gas-phase dissociative electron attachment e⁻ + PH2(OSiMe3) → PH(OSiMe3) + H⁻ by r²SCAN-D4//ωB97X-D3(BJ) (remark: not checked against measurements) -> thermodynamic threshold (T = 0 K) 2.42 eV
interstitial O2 molecule in 1:3:6 amorphous In-Ga-Zn oxide (ratio In:Ga:Zn), located by a void, where at net charge 0 it sits as triplet molecular O2, one end forming a 2.43 Å Zn–O bond and the other O free of metal bonds by HSE (remark: a learned potential made the glass; not checked against measurements, and a related check on crystals missed; one site in one model) -> U_eff 0.66 eV
β-Si3N4(0001) with 6.0 NH2/nm² and 6.0 NH/nm², band of the symmetric N-H stretch of weakly hydrogen-bonded NH2 bonded to Si (7 modes per cell) at the reacting site before the step N-H* + MoF6 → N-MoF5* + HF, 1.5 nm² per periodic cell by rev-vdW-DF2 (remark: not checked against measurements) -> out-of-plane IR intensity per cell 0.2 km/mol
Si(100)-(2×1), with one F on each dimer atom, etch step (*Ge)(*Si)SiF2 + HF(g) → (*Ge)SiF3 + *SiH (HF breaking the Si-Si back bond; once the site has reacted with 1 F2; Ge in place of one of the site's Si neighbours), 1.18 nm² cell by r²SCAN+rVV10 -> Si-F distance at the transition state (a bond that the reaction forms) 1.81 Å, Si-H distance at the transition state (a bond that the reaction forms) 1.87 Å, scissile F–H bond length in the transition structure 1.11 Å, TS bond distance of the Si–Si bond cleaved in the reaction 2.76 Å, TS imaginary frequency (lower bound) 689 1/cm
4H-SiC (P63mc) with As on 1.56% of the C sites (7.6×10²⁰ cm⁻³), periodic array of neutral dopants, site beside 4 Si (hexagonal), at the undoped r2SCAN lattice, site symmetry 3m, no spin-orbit coupling by r²SCAN (remark: not checked against measurements; another form is close in energy, and other methods may prefer it) -> root-mean-square matrix element for electron scattering by dopants, multiplied by the cell volume, at wavevector transfer 1.18 Å⁻¹ and 0.00 eV from the band edge 110 eV Å³
fluorinated beta-Ga2O3(010), 11.6 F/nm², reaction Ga* + 3 F* + DME(g) → Ga vacancy + GaF3(DME)(g) (DME = 1,2-dimethoxyethane) at a top Ga atom (originally bonded to 3 F and 2 O), 1.37 nm² slab cell by rev-vdW-DF2//r²SCAN+rVV10 (remark: not checked against measurements; the surface is metastable, as it has a lower form) -> overall reaction energy per atom removed 2.70 eV
aqueous-phase Ge–H bond breaking by F⁻ attack on a Ge(GeH3)2(OH)–H cluster representing germanium, adduct-free direct pathway, 1 M etchant, 3 added explicit waters by PBE0-D3(BJ)/SMD//B3LYP-D4 (remark: this method missed its lab check; no saddle was found, so a constrained structure stands in for it) -> G_rel of the first TS (Ge-F forming, Ge-H breaking) at 25 °C, referenced to the free reactants 145.3 kJ mol⁻¹
sinoite (disilicon dinitride oxide), As interstitial by HSE (remark: a lower state may be missing; the host's gap may be too narrow; this method missed its lab check) -> (0/-) thermodynamic transition level above the valence band edge 3.97 eV, (0/-) thermodynamic transition level below the conduction band edge 2.63 eV, (-/3-) thermodynamic transition level above the valence band edge 4.83 eV, (-/3-) thermodynamic transition level below the conduction band edge 1.76 eV
4H-silicon carbide, interstitial C paired with Al incorporated on the Si sublattice, 4H polytype, charge -1, Cs symmetry, local vibrational mode: the highest of 2, mainly a stretch of C-C by r²SCAN -> harmonic vibrational frequency shift on substituting ¹³C for the defect's ¹²C -29.8 1/cm, ¹²C→¹³C isotope shift of the harmonic frequency for one C atom 1.35 Å from the defect's C -29.8 1/cm
elementary step CH3N(CH)CCH2* → CH3N(CH)CCH* + H* at the Al/Co-terminated (110) surface of CoAl by optB88-vdW//rev-vdW-DF2 (remark: the same calculation in rev-vdW-DF2 missed its lab check) -> activation energy from the adsorbed reactant 0.34 eV
regular Si-O bond near the interface of HfO2/SiO2 on Si0.75Ge0.25(001) strained to Si, 0.5 Å into the amorphous SiO2 from interface 1, the upper (001) face of Si0.75Ge0.25 against SiO2, total charge 0, reaction: Si-O + NH3 → Si-NH2 + H-O by r²SCAN + harmonic transition-state theory (remark: one path at one site in one model; the products have a lower arrangement; only H's modes are counted; no tunnelling; not checked against measurements) -> reverse H/D kinetic isotope effect at 125 °C 3.0, reverse H/D kinetic isotope effect at 400 °C 2.2
first transition state in the aqueous cleavage of the Si-H bond of SiH(GeH3)2-H (a cluster model of SiGe) by HF2⁻, 3 further explicit waters, etchant at 1 mol/L, associative path; at this point: Si-F forms by B3LYP-D4/C-PCM -> distance between the central Si and the leaving H 1.485 Å, absolute value of the imaginary frequency 57 1/cm, d(Si–F) of the forming bond 2.054 Å, attack angle relative to the bond to the leaving group 83 °